Calculated properties

At the B2GP-PLYP-D3(BJ)//ωB97X-D3(BJ) level, gaseous SnFI2 (name: fluorodiiodotin) (remark: not checked against measurements; probably a little low, as the bonds to iodine come out too short) shows an electron affinity at the fixed neutral geometry of 3.21 eV and an anion vertical electron detachment energy (VEDE) of 4.11 eV.
At the r2SCAN meta-GGA level, an O atom (bonded to 3 In and 1 Zn; 3.39 Å from the defect) at an O vacancy holding one H (charge +1; as H on metal; the missing O was bonded to 2 In and 2 Ga; nearest metals Ga at 2.1 Å, In at 2.2 Å, In at 2.2 Å, Ga at 2.4 Å and In at 3.5 Å) in amorphous In-Ga-Zn-O (In:Ga:Zn = 3:2:1) (remark: not checked against measurements; a learned potential made the glass; without the cell's charged background, about 0.2 eV higher per unit of positive charge; with the core hole its sign may differ) shows an O 1s XPS binding energy shift (initial-state approximation) referenced to the mean of all O sites in the defect-free film of -0.13 eV and an initial-state O 1s core-level shift (CLS) from the same atom's binding energy in the pristine structure of 0.03 eV.
At the r2SCAN ΔSCF level, an O atom (neighbours Ga at 1.80 Å (which has 4 O), In at 2.05 Å (5 O), In at 2.21 Å (5 O); 3.08 Å from the defect) at interstitial H (charge -1; as H on metal; nearest metals In at 1.8 Å, In at 2.8 Å, Zn at 3.1 Å, Ga at 3.1 Å and Zn at 3.3 Å) in amorphous InGaZnO4 (cooled at 270 K/ps) (remark: not checked against measurements; a learned potential made the glass; usually not the lowest form at this charge; without the cell's charged background, about 0.2 eV higher per unit of positive charge) shows a XPS chemical shift ΔEb of the O 1s level relative to its mean in the defect-free film of -0.30 eV.
At the HSE06 hybrid DFT level, an O vacancy with added 2 H near the interface of SiO2 on the polar faces of 4H-SiC (0.9 Å into the amorphous SiO2 from interface 1, the Si face, (0001), of 4H-SiC against SiO2) (remark: one site in one model; shallow levels aren't counted; the passivant doesn't stay bonded at the defect) shows a stable charge state at the VBM of 4H-SiC of 2 e and a defect charge state with the Fermi level at the conduction band edge of 4H-SiC of 0.00 e.
At the scalar-relativistic ωB97M-V level, an isolated system of one neutral gallium atom and one neutral lutetium atom (lowest electronic state found, classical scattering by the repulsive part of the potential, by centre-of-mass energy) (remark: not checked against measurements) shows an elastic momentum-transfer cross section Qm at 100 eV of 4.48 Å², an elastic momentum-transfer cross section Qm at 300 eV of 2.83 Å², an elastic momentum-transfer cross section Qm at 1000 eV of 1.61 Å² and an elastic momentum-transfer cross section Qm at 3000 eV of 0.906 Å².
At the DFT (PBEsol) level, diffusion of the O vacancy along the (01-12) twin boundary in corundum Al2O3 (charge 0) (remark: not checked against measurements; not relaxed in its magnetic state; a lower path may exist) shows an Em along [2-1-10] of 3.47 eV, a minimum migration barrier over directions, relative to the bulk value of -0.69 eV and a migration barrier in the easiest direction minus the bulk's, plus the segregation energy of -0.81 eV.
At the r2SCAN meta-GGA level, a germanium–vacancy defect pair (Ge_Ga–v_Ga) in beta-Ga2O3 (in the lowest form on its migration path) (remark: not checked against measurements) shows a relaxation volume for q = -2, EF at the VBM of 0.2 Å^3 and a defect relaxation volume in charge state -2 at EF = E_CBM of -14.3 Å^3.
According to r2SCAN+rVV10, rock-salt Ga0.75Sc0.25N doped with 2.08 at.% Lu (cation basis) (stress-free, one quasi-random Ga35Sc12LuN48 cell) (remark: this method missed its lab check) has an E − Ewz of 450.8 meV per formula unit.
At the r2SCAN with HSE06 band edges level, a phosphorus dopant on an oxygen site (P_O) in zeta-Nb2O5 (on the 4e site with 2 Nb neighbours at a mean 1.93 Å, in the growth that favours it most, with chemical potentials relative to the elements of -1 eV for P and -3.19 eV for O) (remark: not checked against measurements) shows an E_form at the VBM (q = +5) of -12.32 eV and an E_form at the VBM (q = +2) of -2.26 eV.
According to r2SCAN-D4/SMD//B3LYP-D4, the aqueous cleavage of the Si-N bond of Si(NH2)2-NH in the ring Si(NH2)2NH(SiH2NH) (a cluster model of silicon nitride) by HF with H3O⁺ (3 further explicit waters, etchant at 1 mol/L, its parts already together, associative path) (remark: this method missed its lab check; ωB97M-V's Si-N barriers are far below those from measured etch rates) has a Gibbs free energy barrier at 25 °C (largest rise from the reactants or any preceding minimum) of 9.1 kJ/mol and a log10(k_Eyring/s⁻¹) per bond at 25 °C with 1 mol/L pre-associated etchant of 11.2.
At the RPBE on rescaled r2SCAN geometries level, an isolated 5.06 nm thick (110) slab of Cu (Fm-3m, no. 225) (40 atomic layers, 300 K, current along [001]) (remark: not checked against measurements) shows a conductance per unit width in the ballistic limit (Fermi energy shifted by -0.2 eV) of 60.9 G₀/nm, a conductance per unit width in the ballistic limit (Fermi energy shifted by -0.1 eV) of 61.6 G₀/nm, a conductance per unit width in the ballistic limit (Fermi energy shifted by +0.1 eV) of 62.1 G₀/nm and a conductance per unit width in the ballistic limit (Fermi energy shifted by +0.2 eV) of 61.7 G₀/nm.
According to DFT (PBEsol), the Ru surface vacancy on CsCl-structured RuSi(211) with mixed Ru–Si termination (ideal cut) (remark: the same calculation in r2SCAN missed its lab check on pure metals' adatoms; this ideal face wouldn't be stable in equilibrium) has a migration barrier parallel to [01-1] of 2.43 eV.
According to ωB97M-V//ωB97X-D3(BJ), the gas-phase ion-pair formation e⁻ + tBuNHNH2 → (CH3)2CNHNH2⁺ + CH3⁻ + e⁻ (parent molecule: tert-butylhydrazine) (remark: not checked against measurements) has an Eth (thermochemical, 0 K) of 8.44 eV.
At the RPBE + transition-state theory with r2SCAN vibrations level, an aluminum interstitial (Al_i) in Ni5Al3 (Cmmm, no. 65) (with the a axis shorter than b) (remark: the same calculation in r2SCAN missed its lab check on diffusion in compounds; its lowest form is Al on Ni's site plus Ni interstitial; a lower path may exist) shows a lg D of the migrating defect in the [001] direction (c axis), D in cm² s⁻¹, 300 °C of -13.3.
At the B2GP-PLYP-D3(BJ)//ωB97X-D3(BJ) level, gaseous MnO3 (name: manganese trioxide) (remark: not checked against measurements; the double hybrid and the other functionals disagree) shows an AIE (cation rearranges) of 14.01 eV and an anion vertical electron detachment energy (VEDE) of 5.88 eV.
According to r2SCAN+rVV10, acetic acid (HAc) on a bare (10-10)-oriented GaN substrate (coverage 1.01 per nm², reacted: split into C2H3O2 (on Ga) and H (on N), 1 O-H bond opened) (remark: not checked against measurements; other products may be lower) has a reactive chemisorption energy, gas-phase reference (negative = exothermic) of -3.71 eV.